DFT results

formula & space group & case & functional & result \\
\hline
orthorhombic CoTaSe5 & Cmcm & +0.75% axial strain in the [100] direction & rVV10 & DOS within ~0.4 eV of E_F 0.739 states/eV per atom; strain energy 0.421 meV atom⁻¹; σ_uniaxial (tensile > 0) 0.800 GPa \\
tetragonal CoLaGe & P4/nmm & ferromagnetic configuration & HSE06 hybrid DFT & DOS within ~0.4 eV of E_F 0.431 states/eV per atom; degree of spin polarisation around E_F -1.35 %; highest spin magnetic moment among all atomic sites 1.830 μB \\